Simulation summary

amorphous InGaZnO4 surface at a coverage of 6.9 OH per nm², surface Zn atom (bonded to 4 O; 0.8 Å below the adsorbate-free surface's top heavy atom) beside intact adsorbed MgCp2, adsorption density 0.86 nm⁻²; r²SCAN on r²SCAN+rVV10 geometries (remark: one small patch, and a learned potential made the glass; the surface is metastable, as it has a lower form; partly dissociated, with a bond stretched by over 18%; a bond of the surface opens); Bader charge on Zn in the ground state: 1.31 e; Q_Bader of Zn (final state, incl. core-hole charge): 1.91 e